Calculations on the Mn_Hf defect in baddeleyite-type HfO₂ (charge -1, spin 2, about C1 symmetry, nucleus: O with 1 Mn at 1.93 Å and 2 Hf at 2.04 to 2.05 Å, 1.93 Å from the atom with the most spin) with r²SCAN on HSE06 geometries yield a quadrupole coupling eQVzz/h of ¹⁷O of -2.85 MHz and a net spin on the atom (in its Voronoi cell) of -0.007 electrons.
Calculations on the Alᵢ defect in corundum (Al₂O₃) (charge -2, spin 1/2, about C3 symmetry, nucleus: O with 3 Al at 1.75 to 1.80 Å, 2.96 Å from the atom with the most spin, mean of 3 alike) with r²SCAN on HSE06 geometries (remark: the state is in doubt; the sign means little, as η is near 1) yield a quadrupole coupling eQVzz/h of ¹⁷O of -3.37 MHz.
With r²SCAN on HSE06 geometries, we obtain for interstitial Au in α-quartz SiO2 in P3221 (charge 0, spin 1/2, about C1 symmetry, nucleus: O with 2 Si at 1.61 to 1.71 Å, 2.51 Å from the atom with the most spin) (remark: this charge is never the stable one) a quadrupole coupling eQVzz/h of ¹⁷O of -4.53 MHz and a net spin on the atom (in its Voronoi cell) of 0.153 electrons.